Computed values

GGA-PBE run on CdScInSe4 (P222, No. 16) finished: volumetric mass density = 4.579 g/cm3, mean nearest-neighbor separation = 2.618 Å, unit-cell parameter a = 5.895 Å, lattice parameter b = 5.967 Å, c-axis length = 6.063 Å, average distance from In to its 4 nearest neighbors = 2.636 Å
GGA-PBE run on ordered K4Sb2.5P0.5 (Cm, No. 8) finished: volumetric mass density = 2.846 g/cm3, mean nearest-neighbor separation = 3.215 Å, unit-cell parameter a = 12.39 Å, lattice parameter b = 5.357 Å, c-axis length = 16.75 Å, conventional unit-cell parameter β = 90.07 °